Simulation summary

r²SCAN-D4//PBE0-D3(BJ) predicts that the gas-phase reaction NbBr5 + H2O → NbBr4(OH) + HBr (remark: not checked against measurements) has a reaction enthalpy at 298 K of 2.6 kJ/mol. optB88-vdW//PBE0-D3(BJ) predicts that the gas-phase reaction Ta(CH3)3Cl2 → Ta(CH3)3Cl + Cl (remark: not checked against measurements) has a reaction enthalpy at 298 K of 431.2 kJ/mol. r²SCAN-D4//PBE0-D3(BJ) gives the gas-phase reaction MoI3 + NH3 → MoI2(NH2) + HI (remark: not checked against measurements) a reaction enthalpy at 298 K of 52.9 kJ/mol. ωB97M(2)//PBE0-D3(BJ) predicts that the gas-phase reaction CHCCHCHCCH → CHCCHCCCH + H has a reaction enthalpy at 298 K of 436.6 kJ/mol. ωB97M-V//PBE0-D3(BJ) predicts that the gas-phase reaction Ir(hfac)3 + H2O → Ir(OH)(hfac)2 + Hhfac (hfac: hexafluoroacetylacetonato) (remark: not checked against measurements) has a reaction enthalpy at 298 K of 188.4 kJ/mol, a Gibbs energy of reaction at 298 K and 1 bar of 165 kJ/mol, a Gibbs energy of reaction at 500 K and 1 bar of 147 kJ/mol and a Gibbs energy of reaction at 700 K and 1 bar of 130 kJ/mol. r²SCAN-D4//ωB97X-D3(BJ) gives the gas-phase reaction MoH2Cp2 + Si(NH2)4 → MoH2(NHSi(NH2)3)Cp + CpH (second reactant: a molecular model of an amino group; surface modeled: silicon nitride) (remark: not checked against measurements; the new group bends back onto the metal, which a surface may not allow) a reaction enthalpy at 298 K of 139.0 kJ/mol. PBE0-D3(BJ) predicts that the gas-phase reaction GaH3 + H2O → GaH2(OH) + H2 (remark: not checked against measurements) has a reaction enthalpy at 298 K of -48.5 kJ/mol and a reaction entropy at 298 K and 1 bar of -14 J/(mol K). PBE0-D3(BJ) predicts that the gas-phase reaction AlH(CH3)Cl → AlHCl + CH3 (remark: not checked against measurements) has a reaction enthalpy at 298 K of 333.4 kJ/mol and a reaction entropy at 298 K and 1 bar of 141 J/(mol K). CCSD(T)//ωB97X-D3(BJ) gives the gas-phase reaction CoCp(CO)2 + Si(NH2)4 → Co(NH2)(CO)2 + Si(NH2)3(cyclo[CHCHCHCHCH]) (second reactant: a molecular model of an amino group; surface modeled: silicon nitride) (remark: not checked against measurements; a ground state's spin is unsure) a reaction enthalpy at 298 K of 293.4 kJ/mol. CCSD(T)//ωB97X-D3(BJ) predicts that the gas-phase protolysis Pt(CH2CHCH2)2 + HCOOH → Pt(CH2CHCH2)(HCOO) + CH3CHCH2 (remark: the same calculation in ωB97M-V missed its lab check on transition metals' reaction enthalpies) has a reaction enthalpy at 298 K of -3.4 kJ/mol. PW6B95-D3(BJ)//ωB97X-D3(BJ) gives the gas-phase ligand exchange MoF6 + SiH2Cl2 → MoClF5 + SiH2ClF (remark: not checked against measurements) a reaction enthalpy at 298 K of -20.4 kJ/mol. r²SCAN+rVV10//PBE0-D3(BJ) gives the gas-phase reaction Al(N(CH3)2)2(EtCp) → Al(cyclo[C(CH2)CHCHCHCH])(N(CH3)2)2 + CH3 (remark: not checked against measurements) a reaction enthalpy at 298 K of 283.6 kJ/mol. optB88-vdW//PBE0-D3(BJ) gives the gas-phase reaction SiBr2(CH3)2 → SiBr(CH3)2 + Br (remark: not checked against measurements) a reaction enthalpy at 298 K of 385.0 kJ/mol. ωB97M-V//PBE0-D3(BJ) predicts that the gas-phase reaction Zr(N(CH3)2)4 → Zr(CH3NCH2)(N(CH3)2)2 + HN(CH3)2 (remark: not checked against measurements) has a reaction enthalpy at 298 K of 227.6 kJ/mol. r²SCAN-D4//PBE0-D3(BJ) gives the gas-phase reaction Be(OMe)2 → BeH(OMe) + HCHO (remark: not checked against measurements) a reaction enthalpy at 298 K of 225.8 kJ/mol. optB88-vdW//PBE0-D3(BJ) gives the gas-phase reaction Cu(dmap)2 → Cu(CH3N(CH2)CH2CH(CH3)O) + Hdmap (Hdmap: 1-dimethylamino-2-propanol, dmap: 1-dimethylamino-2-propoxide) (remark: not checked against measurements) a reaction enthalpy at 298 K of 187.0 kJ/mol. PBE0-D3(BJ) predicts that the gas-phase reaction Mo(OEt)5 → Mo(OH)(OEt)4 + C2H4 (remark: not checked against measurements) has a reaction enthalpy at 298 K of 73.3 kJ/mol and a reaction entropy at 298 K and 1 bar of 160 J/(mol K). ωB97M-V//ωB97X-D3(BJ) gives the protonolysis reaction GeCl4(g) + HI(g) → GeCl3I(g) + HCl(g) a reaction enthalpy at 298 K of -6.3 kJ/mol, a Gibbs energy of reaction at 100 °C and 1 bar of -10.0 kJ/mol, a Gibbs energy of reaction at 200 °C and 1 bar of -10.7 kJ/mol, a Gibbs energy of reaction at 300 °C and 1 bar of -11.4 kJ/mol and a Gibbs energy of reaction at 400 °C and 1 bar of -12.1 kJ/mol. ωB97M-V//PBE0-D3(BJ) in PySCF predicts that the gas-phase reaction SiH3OCH(CH2N(CH3)2)(CH3) → SiH3OCH(CH2NCH3)(CH3) + CH3 (remark: not checked against measurements) has a reaction enthalpy at 298 K of 330.3 kJ/mol. ωB97M-V//PBE0-D3(BJ) gives the gas-phase reaction SiH3OCH(CH3)2 → CH3C(CH3)O + SiH4 (remark: not checked against measurements) a reaction enthalpy at 298 K of 130.9 kJ/mol. PBE0-D3(BJ)//ωB97X-D3(BJ) predicts that the gas-phase reaction Si(CH3)3(NHSi(CH3)3) + C6H5OH → Si(CH3)3(OC6H5) + Si(CH3)3(NH2) (second reactant: a molecular model of a phenolic hydroxyl; surface modeled: an oxidised carbon mask, or a resist) (remark: not checked against measurements) has a reaction enthalpy at 298 K of -29.8 kJ/mol. r²SCAN-D4//PBE0-D3(BJ) gives the gas-phase reaction SiH3(NHiPr) → SiH3(NH2) + propene (remark: not checked against measurements) a reaction enthalpy at 298 K of 68.0 kJ/mol. PBE0-D3(BJ)//ωB97X-D3(BJ) predicts that the gas-phase oxidative addition Ru(dmbd)(CO)2 + H2 → RuH2(dmbd)(CO)2 (dmbd: 2,3-dimethylbutadiene) (remark: the same calculation in ωB97M-V missed its lab check on transition metals' reaction enthalpies; a species has a lower, rearranged form; the path may end in a higher isomer of the product) has a reaction enthalpy at 298 K of -51.6 kJ/mol. RPBE//PBE0-D3(BJ) gives the gas-phase reaction cyclo[C(CH3)CH2CH2CH2CH] → cyclo[C(CH3)CH2CH2CHCH] + H (remark: not checked against measurements) a reaction enthalpy at 298 K of 316.5 kJ/mol.